Simulation summary

| crystal | system | theory | lattice thermal conductivity along the most conductive direction at 300 K (BTE, r2SCAN) [W/m-K] | lowest directional κL at 300 K (r2SCAN, phonon BTE) [W/m-K] | max/min LTC anisotropy at 300 K (DFT-r2SCAN + BTE) | r2SCAN-BTE orientationally averaged lattice thermal conductivity at 300 K in the isotopically pure limit [W/m-K] | r2SCAN BTE mode-averaged phonon linewidth normalized by frequency at 300 K [%] | phonon mean free path at which the normalized cumulative κL reaches 0.5 (BTE with r2SCAN, T = 300 K) [nm] |
|---|---|---|---|---|---|---|---|---|
| half-Heusler LiZnSb | temperature: 300, grain: 50 | DFT-r2SCAN | 4.54 | 4.54 | 1.00 | 4.61 | 2.2 | 15.3 |